{"formula": "initially bare Pt(111), after adsorbing 3.7 Cl per nm²", "case": "0.80 nm² cell", "xc": "r²SCAN+rVV10", "remark": "from a provisional projection; r2SCAN+rVV10's magnetism here may be an artefact", "mean Cl-Pt ICOHP for added Cl bonded to 2 Pt [eV]": -2.12, "average covalent bond order ICOBI between Cl and Pt for newly added Cl bonded to 2 Pt": 0.32}